Calculated properties

At the DFT (PBEsol) level, trigonal In2B2P3As (P3m1) (remark: doubtful: it relaxed to a cell whose proportions differ from the given one's by over 8%) shows a heat of formation of 0.0 eV per atom.

At the DFT (PBEsol) level, tetragonal SrLi2InGe (I4mm) shows a heat of formation of -0.4 eV per atom.

At the DFT (PBEsol) level, orthorhombic VMoCu14 (Imm2) shows a heat of formation of 0.2 eV per atom.

According to DFT (r2SCAN), monoclinic Pt2NiAg3 (C2/m) has a heat of formation of 0.0 eV per atom.

At the DFT (r2SCAN) level, cubic MnTcF6 (Fm-3m) (spins ferromagnetic) shows a heat of formation of -2.7 eV per atom.

At the hybrid DFT (HSE06) level, MoCo3Si5 (P3m1) (remark: doubtful: it includes the strain energy of another functional's geometry) shows a heat of formation of -0.2 eV per atom.

According to TM, Y3MoO6 (R-3) (remark: doubtful: it includes the strain energy of another functional's geometry) has a heat of formation of -3.1 eV per atom.

At the MACE-MPA-0 (machine-learned potential) level, hexagonal WP (P63/mmc) shows a heat of formation of 0.3 eV per atom.

At the MS2 level, hexagonal Fe6InSi (P-6m2) (remark: doubtful: it includes the strain energy of another functional's geometry) shows a heat of formation of 0.0 eV per atom.

According to DFT (r2SCAN), hexagonal TiPtGa (P63/mmc) has a heat of formation of -0.9 eV per atom.

At the hybrid DFT (HSE06) level, bilayer Ruddlesden–Popper La3Co2O7 (remark: doubtful: it includes the strain energy of another functional's geometry) shows a heat of formation of -2.7 eV per atom.

At the revTPSS level, rhombohedral B7Bi3As2Sb2 (R3m) (remark: doubtful: it includes the strain energy of another functional's geometry) shows a heat of formation of 0.6 eV per atom.

At the AM05 level, CuAlSSe (P1) (P1 order with 58% unlike pairs) (remark: doubtful: it includes the strain energy of another functional's geometry) shows a heat of formation of -0.6 eV per atom.

At the PET-OMat-S (machine-learned potential) level, hexagonal TaTi3Se6Te2 (P-6m2) (remark: doubtful: it includes the strain energy of another functional's geometry) shows a heat of formation of -0.8 eV per atom.

At the DFT (r2SCAN) level, orthorhombic MoRh (Amm2) shows a heat of formation of -0.1 eV per atom.

According to rMS-RPBEl, tetragonal Nb6ON5 (I4/mmm) has a heat of formation of -0.8 eV per atom.